{"compound": "KNaC2", "space_group": "Pnma", "system": "(010) surface, 5.4 Å film", "method": "HSE06", "theoretical minimum vertical band gap [eV]": 4.106}
{"compound": "HgZn2SSe2", "space_group": "Cm", "system": "(010) surface, 4.0 Å film", "method": "r2SCAN+D4+SOC", "theoretical minimum vertical band gap [eV]": 2.306}
{"compound": "B2NP", "space_group": "Pmn21", "system": "(100) surface, 4.3 Å film", "method": "PBEsol", "theoretical minimum vertical band gap [eV]": 0.747}
{"compound": "(001) CdAs2 surface", "space_group": "P21/c, no. 14", "system": "thickness t = 8.2 Å", "method": "HSEsol", "remark": "doubtful: the cells may differ in a second way, such as a distortion that only some of them made, so their differences needn't come from the stated change", "theoretical minimum vertical band gap [eV]": 0.987}